Computed values

BaAl2SnO6 [R32, #155], at 5 GPa by PBEsol => theoretical Eg^dir 0.304 eV
ordered In0.75Ga0.25N [P6_3mc, #186], -1% biaxial strain in the (10-10) plane by MACE-MPA-0 (machine-learned potential) => V/N 15 Å^3/atom
NaNbCl6, two-dimensional structure by PBE => CBM depth below vacuum 5.3 eV
ordered Hf0.25Ti0.75O2 [C2/m, #12], -0.75% uniaxial strain along [001] by optB86b-vdW (remark: doubtful) => me* 0.95 m_0